DFT results

r2SCAN on HSE06 geometries gives a F–Ge defect pair (F_O–Ge_La) in hexagonal lanthanum(III) oxide (charge +1, spin 1/2, on the O site with 6 La at a mean 2.73 Å, about Cs symmetry, nucleus: La with 7 O at 2.36 to 2.78 Å, 3.92 Å from the atom with the most spin, mean of 2 alike) (remark: this charge is never the stable one; the isotropic part lacks core polarization) an A_iso(¹³⁹La) of 8.93 MHz and a lanthanum-139 axial hyperfine parameter b (with A∥ = a + 2b) of 1.45 MHz.